Calculated properties

## amorphous phase of In-Ga-Zn-O with 2:2:1 cation stoichiometry, Zn atom (bonded to 5 O; 3.14 Å from the defect) at interstitial H (charge +1; as a hydroxyl; nearest metals Ga at 2.5 Å, Zn at 2.6 Å, In at 2.8 Å, In at 2.8 Å and In at 3.0 Å)
DFT-r2SCAN results
remark: such values missed their lab check; a learned potential made the glass
⁶⁷Zn quadrupole coupling constant (C_Q): 8.6 MHz
electric field gradient asymmetry parameter: 0.26